Simulation summary

compound; case; method; remark; smallest-magnitude principal value of the ⁹¹Zr hyperfine tensor [MHz]; ⁹¹Zr principal hyperfine coupling constant of intermediate magnitude [MHz]; zirconium-91 principal hyperfine coupling (largest in magnitude) [MHz]
monoclinic O2Zr; Sc_Zr-La_Zr, charge -1, spin 1/2, about C1 symmetry, nucleus: Zr with 7 O at 2.06 to 2.23 Å, 3.11 Å from the atom with the most spin; HSE06; "this charge is never the stable one; the isotropic part is numerically unsure by about 3 MHz; the isotropic part lacks core polarization"; 4.82; 4.94; 5.60